Computed values

According to G0W0 from r2SCAN (with r2SCAN's spin-orbit coupling added), realgar (As4S4) (P21/c, no. 14) has a calculated least direct gap by G0W0 with spin-orbit coupling of 2.91 eV and a calculated excess of the least direct gap over the band gap by G0W0 with spin-orbit coupling of 0.22 eV.